Task: estimate the r2SCAN+U result for BaV2O5(OH) (Pm).
Answer: ρ 4.14 g cm⁻³ and decomposition energy (negative if stable) 178 meV atom⁻¹

Task: estimate the DFT (PBEsol) result for Mg2Ta7V2Be32C26 (P4/mmm).
Answer: ρ 6.09 g cm⁻³, decomposition energy (negative if stable) 37 meV atom⁻¹ and density of states at the Fermi energy 0.11 per eV per atom